| Compound | Space group | System | Method | Remark | Theoretical smallest direct gap [eV] |
|---|---|---|---|---|---|
| Sc3InN4 | C2/m | - | PBE0 | - | 3.142 |
| Pb2ScTaO6 (lead scandium tantalate) | Pmm2 | - | PBEsol | - | 2.690 |
| BAl2AsSb2 | P3m1 | - | revPBE | doubtful: the gap is so narrow that the bands may be crossed or inverted | 0.096 |
| NaCa2LaTi4O12 | P-42m | - | r2SCAN | - | 2.263 |
| Ti3GeO8 | Cmmm | - | HSE06 | - | 3.021 |
| InHF2 | P4/mmm | +3% equibiaxial strain in (001) | GW (G0W0 from PBE) | - | 3.994 |
| Pb3S2Se | P3m1 | at 4 gigapascals | PBEsol | - | 0.918 |
| Rb2PtGe2 | P-3m1 | - | LAK | doubtful: the gap is so narrow that the bands may be crossed or inverted | 0.116 |